r²SCAN gives the complex formed by a substitutional As dopant and the F interstitial in silicon (Si) (q = 0, C3v) a defect bond length d_F-Si in the 64-site supercell of 1.766 Å and a total magnetic moment (spin contribution) of 0 Bohr magnetons.